{"formula": "cubic Y2O3", "sg": "Ia-3", "case": "Sn on Y's site, charge -2, spin 1/2, on the Y site with 6 O at a mean 2.28 Å, about C3 symmetry, nucleus: O with 4 Y at 2.26 to 2.32 Å, 4.64 Å from the atom with the most spin, mean of 3 alike", "xc": "PBEsol on HSE06 geometries", "remark": "this charge is never the stable one", "isotropic part of the ¹⁷O hyperfine tensor [MHz]": -1.19, "axial component of the ¹⁷O hyperfine tensor, (A∥ − A_iso)/2 [MHz]": -0.20, "¹⁷O quadrupole coupling constant [MHz]": -0.79, "atomic spin population (Voronoi partitioning) [electrons]": 0.003}
{"formula": "wurtzite GaN", "sg": "P63mc", "case": "P on N's site next to a vacancy of N, net spin 0 μB at charge +1 and 1 μB at charge 0, in a metastable form at charge +1", "xc": "HISS", "remark": "this method missed its lab check", "charge-state transition level (+/0) referenced to the VBM [eV]": 3.18, "charge-state transition level (+/0) under the CBM [eV]": 0.88}
{"formula": "non-crystalline Ga-Zn oxide of metal composition Ga:Zn = 1:2", "case": "O atom (of a hydroxyl; neighbours Ga at 1.91 Å (which has 4 O), Zn at 2.02 Å (4 O); H at 0.984 Å; 0.98 Å from the defect) at interstitial H (charge +1; as a hydroxyl; nearest metals Ga at 2.5 Å, Zn at 2.5 Å, Zn at 2.8 Å, Ga at 3.0 Å and Zn at 3.3 Å)", "xc": "r2SCAN meta-GGA", "remark": "such values missed their lab check; a learned potential made the glass; includes a lasting rearrangement of the glass", "¹⁷O quadrupolar coupling constant C_Q [MHz]": 7.26, "ηQ": 0.50}
{"formula": "AlN", "case": "substitutional Ca impurity at the Al site next to a substitutional Ga impurity at the Al site, charge 0, spin 1/2, about C1 symmetry, nucleus: Al with 4 N at 1.86 to 1.93 Å, 1.93 Å from the atom with the most spin", "xc": "r²SCAN on HSE06 geometries", "²⁷Al nuclear quadrupole coupling constant (NQCC) [MHz]": 8.32, "atomic spin population (Voronoi partitioning) [electrons]": -0.003}
{"formula": "isolated Mg adatom at a close-packed step edge of W(110)", "xc": "r²SCAN+rVV10", "remark": "the slab's magnetism may be an artefact", "total-energy difference, adatom at the base of the step minus adatom on the terrace [eV]": -0.591}
{"formula": "InP", "case": "substitutional Hg impurity at the In site, most favourable atomic arrangement for each defect charge", "xc": "DD-r²SCAN", "one third of the trace of the isotropic elastic dipole tensor, Tr(P)/3, in the -1 charge state with the Fermi energy at the valence-band edge (positive if the defect expands the lattice) [eV]": -0.4}
{"formula": "near-interface V_O–F defect in the a-SiO₂/β-Ga₂O₃(2̄01) stack", "case": "at a depth of 1.0 Å inside the β-Ga₂O₃, measured from interface 1", "xc": "HISS", "remark": "one site in one model; not checked against measurements", "dissociation energy for release of a free F atom, defect charge q = +1 in both initial and final states [eV]": 6.96, "binding energy (positive if bound) relative to a free F atom (Fermi level at the VBM of β-Ga2O3) [eV]": 2.27, "binding energy (positive if bound) relative to a free F atom (Fermi level at mid-gap of β-Ga2O3) [eV]": 4.95, "binding energy (positive if bound) relative to a free F atom (Fermi level at the CBM of β-Ga2O3) [eV]": 5.82}
{"formula": "Mo(NH)(CO)₄* → Mo(NH)(CO)₃* + CO* on the Mo/N-terminated β-Mo₂N(001) surface", "xc": "RPBE//rev-vdW-DF2", "remark": "this method puts whole depositions too far uphill", "ΔE_rxn (species adsorbed separately) [eV]": -0.23}
{"formula": "Sn-decorated Σ7(321)/[1̄11] STGB in fcc-Rh", "case": "substitutional at Rh site, 1.23 solute atoms/nm²", "xc": "r²SCAN + Landauer transport", "remark": "this method missed its lab check on pure metals' clean boundaries; may not be converged", "ΔRA relative to the clean boundary [fΩ m²]": 0.027, "area-specific resistance [fΩ m²]": 0.531, "electron reflection coefficient R (mean) [%]": 55.1, "conductance per area from the Landauer formula [×10¹⁵ S/m²]": 1.038}
{"formula": "4H-SiC", "case": "substitutional Be impurity at the Si site next to a substitutional vanadium impurity at the Si site, 4H polytype, charge 0, spin 1/2, on the hexagonal site of Si and the quasi-cubic site of Si, about C1 symmetry, nucleus: Si with 4 C at 1.86 to 1.90 Å, 1.86 Å from the atom with the most spin, the 2nd highest in isotropic coupling's size of 3 such", "xc": "HSE06 hybrid DFT", "remark": "the isotropic part lacks core polarization", "²⁹Si isotropic hf coupling (Axx + Ayy + Azz)/3 [MHz]": 25.3, "axial component b of the ²⁹Si hyperfine tensor (A∥ = a + 2b) [MHz]": 0.76}
{"formula": "extra calcium atom in phosphosilicate glass with a 1:8 P-to-Si ratio", "case": "EF − E_VBM = Eg/2", "xc": "r2SCAN meta-GGA", "remark": "not checked against measurements; the glass is a bond-switching model; no lower charge was tried", "equilibrium charge state [e]": 0.00}
{"formula": "amorphous indium gallium zinc oxide with an atomic ratio of In:Ga:Zn = 3:1:1", "case": "Ga atom (bonded to 4 O at 1.80 to 1.85 Å), defect-free, melt-quenched sample 5", "xc": "r²SCAN with semicore states", "remark": "such values missed their lab check; a learned potential made the glass", "⁷¹Ga C_Q [MHz]": -18.4}
{"formula": "O monovacancy near the interface of Al₂O₃-capped, In-terminated InAs(001)", "case": "0.4 Å into the amorphous Al2O3 from interface 1, the upper cation-terminated (001) face of InAs against Al2O3, total charge 0, reaction: the O vacancy + H2 → 2 H on its cations", "xc": "HISS", "remark": "one path at one site in one model; the H2 is bound to the site; an end point may not be fully relaxed; may include a change elsewhere in the stack; not checked against measurements", "reverse energy barrier [eV]": 1.14}
{"formula": "reaction Cu(acac)2(g) + SiH4(g) → Cu(s) + SiH3OC(CH3)(CHC(CH3)(O))(g) + CH3CHCH2(g) + 1/2 C2H4(g) + CO2(g)", "case": "acac: acetylacetonate", "xc": "RPBE//rev-vdW-DF2", "remark": "this method missed its lab check, putting depositions too far uphill", "ΔEel for the reaction [eV]": -0.94, "reaction free energy ΔG(T = 200 °C, pi = 1 bar for each gas) [eV]": -2.13, "reaction free energy ΔG(T = 300 °C, pi = 1 bar for each gas) [eV]": -2.38, "reaction free energy ΔG(T = 400 °C, pi = 1 bar for each gas) [eV]": -2.62}
{"formula": "amorphous indium gallium zinc oxide with an atomic ratio of In:Ga:Zn = 1:3:2", "case": "O atom (neighbours Ga at 1.90 Å (which has 4 O), Zn at 2.10 Å (4 O), In at 2.22 Å (5 O), In at 2.26 Å (6 O); 2.76 Å from the defect) at an O vacancy (charge +2; the missing O was bonded to 2 In, 1 Ga and 1 Zn; nearest metals Zn at 2.2 Å, In at 2.3 Å, In at 2.3 Å, Ga at 2.9 Å and Ga at 3.2 Å)", "xc": "HSE06 ΔSCF on r²SCAN geometries", "remark": "not checked against measurements; a learned potential made the glass; without the cell's charged background, about 0.2 eV higher per unit of positive charge", "O 1s core-level binding energy shift relative to the O average in the defect-free film [eV]": 0.10}
{"formula": "bare Al(111)", "case": "band of the symmetric N-C stretch of CH3 bonded to N (4 modes per cell) at the reacting site after the step Hf(NMe2)4 → Hf(NMe2)3* + NMe2*, 1.1 nm² cell", "xc": "r²SCAN+rVV10", "remark": "not checked against measurements; the product may have lower forms", "integrated IR absorption intensity per cell, polarised along the surface normal [km/mol]": 64}
{"formula": "Cd-doped Si (Fd-3m, 7.7×10²⁰ cm⁻³, 1.56 at.% substitutional Cd)", "case": "without spin-orbit coupling, periodic arrangement of neutral dopant atoms, undoped bulk r2SCAN cell dimensions", "xc": "HSE06 on r²SCAN geometries", "remark": "not checked against measurements; its carriers are neither clearly free nor bound", "net magnetisation per impurity atom [μB]": 2, "Cd magnetic moment [μB]": 0.19, "moment carried by the atoms neighbouring cadmium [μB]": 0.38}
{"formula": "dissociation of adsorbed AlHI₂ into AlHI* and I* on Al-terminated Ni₂Al₃(101̄1)", "xc": "rev-vdW-DF2", "remark": "this method missed its lab check", "Ea from the adsorbed reactant [eV]": 0.28, "apparent activation barrier, referenced to the gas-phase reactant [eV]": -2.43}
{"formula": "the reaction SiI3OCH(CH3)2* → CH3CH(CH3)O* + SiI3* on Si/Ti-terminated C54-TiSi2(131) (axes a < b < c)", "xc": "harmonic transition-state theory on rev-vdW-DF2", "remark": "this method missed its lab check on barriers; an adsorbate has partly split; it probably has a faster way to split", "200 °C forward rate constant, log10(k/s⁻¹)": 8.4, "300 °C forward rate constant, log10(k/s⁻¹)": 9.2, "400 °C forward rate constant, log10(k/s⁻¹)": 9.8}
{"formula": "P-covered RuAl(110) surface with Al/Ru termination (atomic P adlayer)", "case": "surface cell area 1.01 nm²", "xc": "rev-vdW-DF2", "remark": "not checked against measurements", "adsorbate formation energy averaged over the layer, 13.8 nm⁻², with chemical potentials set by PH₃(g) and H₂(g) [eV]": -1.13, "adsorbate formation energy averaged over the layer, 15.8 nm⁻², with chemical potentials set by PH₃(g) and H₂(g) [eV]": -0.93}
{"formula": "ZnTe", "case": "substitutional F impurity at the Te site, 1×10²⁰ cm⁻³ defects in the +1 charge state, F displaced from the lattice site on relaxation, without phonon–carrier scattering", "xc": "HSE06 (partly with r²SCAN force constants) + T-matrix and Boltzmann transport", "remark": "the same calculation in r2SCAN missed its lab check on dopants that give free carriers", "κL (300 K, defect mass perturbation only) [W/(m K)]": 14.7}
{"formula": "adsorbate-free cubic-phase TaN(100) with structural distortion", "case": "Si atom (in SiH2; bonded to 2 H, and to N of the surface) of reacted SiH3Cl (split into SiH2 (on N and Ta), H (on Ta) and Cl (on Ta)), surface coverage 0.65 nm⁻²", "xc": "RPBE ΔSCF on r²SCAN+rVV10 geometries", "remark": "its lab check passed, but had no case like this; the thin slab distorts; the surface is metastable, as it has a lower form; the slab is probably too thin, so it may be 0.4 eV off; other products may be lower", "Si 2p3/2 binding energy (referenced to the Fermi level, calibrated to one measured line) [eV]": 100.53}
{"formula": "gas-phase protolytic release of MeCpH from MeCpPtMe3 by HI, leaving Pt(CH₃)₃I", "case": "MeCpH: 1-methylcyclopentadiene", "xc": "ωB97X-D3(BJ)", "298 K reaction entropy at 1 bar [J/(mol K)]": 49.1}
{"formula": "Zr3Al", "sg": "Pm-3m", "case": "randomly placed Zr vacancies, 5.8 per 100 lattice sites, or 8% of the Zr sites, atoms at rest, averaged over directions", "xc": "r²SCAN + Kubo-Greenwood on PBEsol geometries", "residual electrical resistivity [μΩ-cm]": 124, "specific residual resistivity of the defects ρ0/c [μΩ cm per % of sites]": 21}